{"compound": "AsNO", "space_group": "#145", "method": "DD-RSH-CAM", "theoretical bandgap energy [eV]": 4.8}
{"compound": "Sr3BeN2O", "space_group": "#123", "method": "PBEsol", "frequency of the lowest Γ-point optical mode (negative values denote imaginary frequencies) [cm⁻¹]": 80.41}